Task: estimate the DFT (r2SCAN) result for RbNaY2F8 (Pmmm).
Answer: enthalpy of formation -3.94 eV per atom

Task: estimate the r2SCAN+rVV10 result for rhombohedral SrLaTe2 (R-3m, no. 166).
Answer: DOS at the Fermi level 0.49 per eV per atom

Task: estimate the DFT (r2SCAN) result for monoclinic Pd8Al2Sb (C2/m, no. 12).
Answer: EFG Vzz (Al) 1.27 ×10²¹ V/m², asymmetry parameter of the electric field gradient at Al 0.50, modulus of the aluminum nuclear quadrupole coupling e²Qq/h 4.49 MHz, position of the highest-frequency peak in the aluminum NQR spectrum 1.29 MHz, EFG Vzz (Sb) -10.4 ×10²¹ V/m² and asymmetry parameter of the electric field gradient at Sb 0.27

Q: What does r2SCAN+rVV10 give for In2HfS3 (P21/m)?
A: The incompressibility is 27 GPa.

Q: What does DFT (r2SCAN) give for monoclinic MnV4S8 (C2/m, no. 12)?
A: The electron effective mass is 14.00 m₀.

Q: What does r2SCAN+U give for KNaMnO2 (Cccm)?
A: The occupation n_3p per K atom is 5.9, the barycentre of the filled part of the K 3p band referenced to the valence band edge Ev is -13.90 eV, the occupation n_3d per Mn atom is 5.2, the barycentre of the filled part of the Mn 3d band referenced to the valence band edge Ev is -2.20 eV, the occupation n_2p per O atom is 5.3 and the barycentre of the filled part of the O 2p band referenced to the valence band edge Ev is -2.39 eV.

Task: estimate the r2SCAN+U result for orthorhombic NaPbFeO4 (Pmc21, no. 26).
Answer: abs(m_spin) on Fe (SOC) 3.99 Bohr magnetons

Q: What does DFT (r2SCAN) give for tetragonal YIrPdGe2 (I-4m2, no. 119)?
A: The EFG Vzz (Ge) is -4.28 ×10²¹ V/m², the asymmetry parameter of the electric field gradient at Ge is 0.66, the modulus of the germanium nuclear quadrupole coupling e²Qq/h is 20.3 MHz and the position of the highest-frequency peak in the germanium NQR spectrum is 3.26 MHz.